First-principles data

When gaseous NiO⁺ (quartet, cation of: nickel monoxide) is calculated with PBE0-D3(BJ)//ωB97X-D3(BJ) (remark: the doublet is spin-contaminated, so the true gap may differ much), the electronic energy of the doublet relative to the quartet is 0.41 eV.
When gaseous MoH2Cl2⁺ (quartet, rearranged, cation of: dichlorodihydridomolybdenum) is calculated with PBE0-D3(BJ)//ωB97X-D3(BJ) (remark: a ground state's spin is unsure), the electronic energy of the doublet relative to the quartet is 0.13 eV.
When gaseous Ir(C5Me5)⁻ (quartet, anion of: (pentamethylcyclopentadienyl)iridium) is calculated with PBE0-D3(BJ)//ωB97X-D3(BJ), the electronic energy of the doublet relative to the quartet is 0.54 eV.
We ran PBE0-D3(BJ)//ωB97X-D3(BJ) on gaseous IrBr3⁺ (quartet, cation of: iridium tribromide) (remark: a ground state's spin is unsure) and found that its electronic energy of the doublet relative to the quartet is 0.05 eV.
We ran PBE0-D3(BJ)//ωB97X-D3(BJ) on gaseous RuF6⁺ (quartet, cation of: ruthenium hexafluoride) (remark: the doublet is spin-contaminated, so the true gap may differ much; a ground state's spin is unsure; the ion may have a lower form) and found that its electronic energy of the doublet relative to the quartet is 0.00 eV.
We ran PBE0-D3(BJ)//ωB97X-D3(BJ) on gaseous MoF2(OH) (name: difluoro(hydroxo)molybdenum) (remark: the doublet is spin-contaminated, so the true gap may differ much) and found that its electronic energy of the doublet relative to the quartet is 0.63 eV.
We ran ωB97M-V//ωB97X-D3(BJ) on gaseous FeBr2(CO)2⁻ (quartet, anion of: dibromodicarbonyliron) and found that its electronic energy of the doublet relative to the quartet is 0.49 eV.
When gaseous MoCl3(NEt2)⁻ (quartet, anion of: trichloro(diethylamido)molybdenum) is calculated with ωB97M-V//ωB97X-D3(BJ), the electronic energy of the doublet relative to the quartet is 0.42 eV.
We ran B2GP-PLYP-D3(BJ)//ωB97X-D3(BJ) on gaseous CoI(CO)2⁺ (quartet, cation of: dicarbonyliodocobalt) (remark: the doublet is spin-contaminated, so the true gap may differ much; a ground state's spin is unsure; an electronic state is unsure) and found that its electronic energy of the doublet relative to the quartet is -0.40 eV.
We ran PBE0-D3(BJ)//ωB97X-D3(BJ) on gaseous CoO2 (name: cobalt dioxide) (remark: the doublet is spin-contaminated, so the true gap may differ much; a ground state's spin is unsure) and found that its electronic energy of the doublet relative to the quartet is 0.45 eV.
When gaseous Mo(NMe2)2⁺ (quartet, cation of: bis(dimethylamido)molybdenum) is calculated with ωB97M-V//ωB97X-D3(BJ) (remark: the doublet is spin-contaminated, so the true gap may differ much), the electronic energy of the doublet relative to the quartet is 0.51 eV.
When gaseous IrCl(OH) (name: chloro(hydroxo)iridium) is calculated with B2GP-PLYP-D3(BJ)//ωB97X-D3(BJ) (remark: the doublet is spin-contaminated, so the true gap may differ much), the electronic energy of the doublet relative to the quartet is 0.34 eV.
When gaseous OsF3 (name: osmium trifluoride) is calculated with ωB97M-V//ωB97X-D3(BJ) (remark: the doublet is spin-contaminated, so the true gap may differ much), the electronic energy of the doublet relative to the quartet is 0.37 eV.
When gaseous Co(NH2)⁻ (quartet, anion of: amidocobalt) is calculated with ωB97M-V//ωB97X-D3(BJ) (remark: the doublet is spin-contaminated, so the true gap may differ much), the electronic energy of the doublet relative to the quartet is 0.49 eV.
When gaseous Mo(MeCp)2⁺ (quartet, cation of: bis(methylcyclopentadienyl)molybdenum) is calculated with r²SCAN-D4//ωB97X-D3(BJ) (remark: the doublet is spin-contaminated, so the true gap may differ much), the electronic energy of the doublet relative to the quartet is 0.46 eV.
When gaseous RuH2⁺ (quartet, rearranged, cation of: ruthenium dihydride) is calculated with r²SCAN-D4//ωB97X-D3(BJ) (remark: the doublet is spin-contaminated, so the true gap may differ much), the electronic energy of the doublet relative to the quartet is 0.58 eV.